HfO<sub>2</sub> (P2<sub>1</sub>/c), baddeleyite form with β = 100° and a < b < c, stretched by the same strain in all directions in the (100) plane, thickness unconstrained / r²SCAN / ρv² of the softest acoustic branch as q → 0 (ε<sub>biaxial</sub> = 4.8%): 36.4 GPa
an isolated pair of neutral Be and Hg atoms, lowest electronic state found, spin-unrestricted / scalar-relativistic r2SCAN / number of excess majority-spin electrons at a distance of 1.6 Å: 0.00 / number of excess majority-spin electrons at a distance of 1.8 Å: 0.00 / number of excess majority-spin electrons at a distance of 2 Å: 0.00 / number of excess majority-spin electrons at a distance of 2.2 Å: 0.00 / number of excess majority-spin electrons at a distance of 2.4 Å: 0.00 / number of excess majority-spin electrons at a distance of 2.6 Å: 0.00
non-crystalline In-Zn oxide of metal composition In:Zn = 2:1, O atom (bonded to 1 In and 3 Zn at 1.91 to 2.22 Å), quenched structure 1, no defects / HSE06 on r2SCAN geometries (remark: such values missed their lab check; a learned potential made the glass) / ¹⁷O quadrupolar coupling constant C_Q: 2.97 MHz
h-BN (P63/mmc), interstitial H next to interstitial H, at the measured lattice, charge +1, spin 1/2, about Cs symmetry / HSE06 (remark: this charge is never the stable one) / spin population summed over all B atoms: 0.09 electrons / spin population summed over all H atoms: 0.35 electrons / spin population summed over all N atoms: 0.55 electrons